Calculated properties

crystal & symmetry & system & theory & remark & result \\
\hline
silicon telluride & - & neutral tellurium on the silicon site (Te_Si) (4-fold site) in a sheet, 30-atom cell & DFT-HSE06 & - & density of states within about 0.4 eV of the Fermi level 0.258 states/eV per atom \\
Hf3ZrIn3 & P63/m & - & DFT-HSE06 & doubtful: it includes the strain energy of another functional's geometry & energy of formation -0.19 eV per atom \\
Ba2NF & R-3m & (10-10) surface, 3.4 Å film & HSE03 & doubtful: the gap is so narrow that the bands may be crossed or inverted & calculated band gap 0.10 eV \\
La8AgCu2(1 1 0) surface & C2/m & 14.9 Å film & DFT-HSE06 & - & calculated band gap 0.00 eV \\
radium telluride & - & (110)-oriented slab, about 13 Å thick, with Cd for the outermost Ra & DFT-PBEsol & - & mean distance to the nearest neighbour 3.240 Å; height between the outermost atoms 9.837 Å; distance from a replaced site to the nearest atom of the rest of the film 2.916 Å \\
HfSe5 & Cmcm & - & r2SCAN+D3(BJ) & - & energy of formation -0.75 eV per atom \\
Sn2OF2 & C2/m & neutral vacant tin site (Va_Sn) (3-fold site), 30-atom cell, from the pure elements & r2SCAN+rVV10 & - & defect formation energy 3.06 eV \\
Lu2ScHfN4 & Cmmm & - & PET-OMat-S (machine-learned potential) & - & volume 12.5 Å³ per atom \\
geikielite (magnesium titanate) & R-3 & sodium substituting for magnesium (Na_Mg), 1 in 8 & DFT-PBEsol & - & substitution energy 4.41 eV \\
Sn2HgSe3 & C2/c & Te substituting for Se (4-fold site), 1 in 12 & DFT-PBEsol & - & substitution energy 0.33 eV \\
Y6GaAs2Se3 & C2/m & neutral gallium interstitial (Ga_i), 36-atom cell, from the pure elements & DFT-HSE06 & doubtful: it includes the strain energy of another functional's geometry & defect formation energy 1.95 eV \\
CaPt2ZnSi & P4/nmm & neutral vacant silicon site (Va_Si), 30-atom cell & HSE12s & - & density of states within about 0.4 eV of the Fermi level 0.359 states/eV per atom \\